Computed values

| Compound | Space group | Method | Effective mass of electrons [m0] |
|---|---|---|---|
| BaVF₅ | P2₁2₁2₁ | r2SCAN+U | 37.00 |
| Ta2O5 | Pmmn | r²SCAN | 0.50 |
| Tl₆VBr₈ | Fm3̄m | r2SCAN+U+rVV10 | 0.32 |
| Cs₃NaMo₂O₈ | P3̄m1 | r²SCAN | 7.00 |
| C₁₄H₁₈Cl₄MoN₂ | C2/m | r2SCAN+rVV10 | 5.70 |
| SnP₇ | P2₁/c | r²SCAN | 0.75 |
| LiAlPo₂ | I4̄2d | r2SCAN+rVV10 | 0.16 |
| NiS2 | Pnnm | r²SCAN | 2.10 |
| SrMnBr4 | Cccm | r2SCAN+U+rVV10 | 1.90 |
| MnTe | P2₁/m | r2SCAN+rVV10 | 2.10 |
| SrZnAsH | P4/nmm | r²SCAN | 0.23 |
| RbAgS | P6₃/mmc | r2SCAN+rVV10 | 0.16 |
| Cs5BrF4 | C2/m | r2SCAN+rVV10 | 0.43 |
| Ba(BrO₃)₂ | Fdd2 | r²SCAN | 2.90 |
| Cs4Ga5Al | C2 | r²SCAN | 0.45 |
| BaB₄O₆F₂ | Cc | r²SCAN | 0.72 |
| CuGa₂Se₃I | Cm | r2SCAN+rVV10 | 0.21 |
| CsICl4 | C2/c | r2SCAN+rVV10 | 2.90 |
| MnTi₃V₂(PO₄)₆ | R3 | r2SCAN+U | 14.00 |
| K₃NdDy₂O₆ | C2/m | r²SCAN | 0.71 |
| Cs₃Ca(AsO₄)₂ | C2/m | r²SCAN | 3.90 |
| Tl9GdTe6 | I4/m | r2SCAN+rVV10 | 0.21 |
| K₆FeF₁₂ | R3̄ | r2SCAN+U | 11.00 |
| C₁₈H₆Ca₃O₁₂ | R3̄ | r2SCAN+rVV10 | 9.30 |
| C₃H₉ClN₄O₇ | P1̄ | r2SCAN+rVV10 | 10.00 |
| Rb₂SnCl₆ | Fm3̄m | r2SCAN+rVV10 | 0.50 |
| C₆H₆BrNO₂ | P2₁/c | r2SCAN+rVV10 | 9.70 |
| AcGaNpO₆ | P312 | r²SCAN | 7.50 |
| MgZn₂TeO₆ | C2/c | r²SCAN | 0.33 |
| Li₃MnAsO₆ | C2 | r2SCAN+U | 9.40 |
| KCaBr₃ | Pnma | r2SCAN+rVV10 | 0.37 |
| Nb₃AsP₆O₂₄ | R3 | r²SCAN | 8.00 |